Simulation summary

Q: What does HSE06 give for lanthanum(III) telluride (space group Fddd)?
A: The calculated energy band gap is 1.75 eV.
Measurements on La2Te3 (I-43d) find a band gap of 1.4 eV.

Task: estimate the r2SCAN+rVV10 result for a sheet of Ge2SeTe (space group Pmc21) (2 layers) (remark: doubtful: the cells may differ in a second way, such as a distortion that only some of them made, so their differences needn't come from the stated change).
Answer: calculated energy band gap 0.66 eV

Q: What does HSE06 give for the (010) face of Sc3CoAg2 (space group Cmmm) (20.5 Å thick film)?
A: The calculated energy band gap is 0.00 eV.

Task: estimate the MS0 result for TaNbMoMn (space group P4mm).
Answer: calculated energy band gap 0.00 eV

Task: estimate the HSE06 result for the (100) face of ruthenium monoboride (space group Immm) (8.7 Å thick film).
Answer: calculated energy band gap 0.00 eV

Task: estimate the HSE06 result for a (100) surface slab of RuRh3 (ca. 8 Å thick, outermost ruthenium exchanged for osmium).
Answer: calculated energy band gap 0.00 eV

Q: What does HSE06 give for CuAu-ordered copper indium diselenide?
A: The calculated energy band gap is 0.73 eV.
When CuInSe2 (chalcopyrite, I-42d) is measured, the band gap is 1.0 eV (298 K).

Q: What does evGW0@r2SCAN give for a sheet of BSe (space group Fmm2) (2 layers) (remark: doubtful: the result may owe much to the strain of another method's geometry)?
A: The calculated energy band gap is 3.88 eV.

Task: estimate the HSE06 result for the (010) face of Ti6TaIn5 (space group Cmmm) (13.1 Å thick film).
Answer: calculated energy band gap 0.00 eV

Task: estimate the HSE12s result for the (311) face of RhSn2 (space group Fm-3m) (11.4 Å thick film).
Answer: calculated energy band gap 0.00 eV
In the lab, bulk RhSn2 (C16, I4/mcm) shows a band gap of 0 eV (a metal, no gap).

Q: What does HSEsol give for the (10-11) face of MgAg3Ga3 (space group R-3m) (12.6 Å thick film)?
A: The calculated energy band gap is 0.00 eV.

Task: estimate the HISS+SOC result for RbLiGeF6 (space group P312).
Answer: calculated energy band gap 9.91 eV

Task: estimate the r2SCAN result for Nb3W2Mo2 (space group Fmmm).
Answer: calculated energy band gap 0.00 eV

Task: estimate the HSE06 result for Nb2Ni2GeSi (space group Pmc21).
Answer: calculated energy band gap 0.00 eV

Task: estimate the HSE06 result for Na5CuAs2 (space group C2/m).
Answer: calculated energy band gap 1.04 eV

Q: What does HSE12s give for the (100) face of MgAg2GeO4 (space group I-4) (10.0 Å thick film)?
A: The calculated energy band gap is 2.28 eV.

Task: estimate the HSE06 result for the (100) surface of TaAlB (space group Cmcm) (9.9 Å film).
Answer: calculated energy band gap 0.00 eV

Task: estimate the HSE06 result for Al3PAs2 (space group C2/m).
Answer: calculated energy band gap 0.00 eV

Q: What does r2SCAN give for TiNi4 (space group I4/m)?
A: The calculated energy band gap is 0.00 eV.

Q: What does DD-RSH-CAM give for BeZn3Se3S (space group R3m)?
A: The calculated energy band gap is 3.57 eV.

Q: What does r2SCAN+rVV10 give for the (10-10) face of ScTi2Zn6 (space group P6/mmm) (12.7 Å thick film)?
A: The calculated energy band gap is 0.00 eV.

Task: estimate the HSE06 result for the (110) face of chalcopyrite Ga2AsSb (6.3 Å thick film).
Answer: calculated energy band gap 0.62 eV
When bulk GaAs0.5Sb0.5 (alloy, F-43m) is measured, the band gap is 0.81 eV.

Q: What does HSE06 give for TiW7O16 (space group P1)?
A: The calculated energy band gap is 0.00 eV.

Task: estimate the r2SCAN result for KRuO3 (space group R-3m).
Answer: calculated energy band gap 0.00 eV